DFT results

PET-OMat-S (machine-learned potential) run on HfCr3C2N2 (space group #166) (remark: not the ground state) finished: lowest optical-branch frequency at the BZ center (negative for an imaginary mode) = -93.59 1/cm
RPA@PBEsol run on Co3Ni (space group Pm-3m), at 8 GPa (remark: doubtful: it includes the strain energy of another functional's geometry) finished: H − H(P-6m2) = -0.300 meV/atom
r²SCAN run on Cd2Ge3O8 (space group #12), +2.4% [100] uniaxial strain finished: E(ε) − E(0) = 3.014 meV/atom, σ (uniaxial, tension positive) = 3.727 GPa
r²SCAN run on σ-dinickel diphosphate (space group #14) (remark: not the ground state) finished: magnetic moment per atom = 0.4 μB per atom
r2SCAN+D3(BJ) run on 2H-stannic sulfide (space group #164) finished: cell volume per atom = 23 Å^3/atom
r2SCAN+rVV10 run on tungsten silicide (space group #62) finished: electronic DOS in a window of about ±0.4 eV centered on the Fermi energy = 0.092 states/eV per atom
PET-MAD-S 1.6 (machine-learned potential) run on Ag3BiSe4 (space group #121), ε_biax = -2.4% in the (001) plane finished: cell volume per atom = 28 Å^3/atom
GGA-PBEsol run on KAgHgS2 (space group #12) (remark: doubtful) finished: orientationally averaged effective hole mass (harmonic average) = 0.209 mₑ
HSEsol run on Li2MgY3S6 (space group #12), shear strain of +0.75% between the [001] and [010] directions finished: calculated E_gap = 0.0 eV
r²SCAN run on BaCu2SiSe4 (space group I222), +1.6% uniaxial strain along [100], other dimensions held finished: E(ε) − E(0) = 1.637 meV/atom, σ (uniaxial, tension positive) = 1.422 GPa
r2SCAN+rVV10 run on ordered GeS1.5Te0.5, isolated sheet, in-plane εxx = εyy = +1.6% finished: electronic DOS in a window of about ±0.2 eV centered on the Fermi energy = 0.202 states/eV per atom
r2SCAN+D3(BJ) run on Ti2Se5S (space group Pm) finished: cell volume per atom = 21 Å^3/atom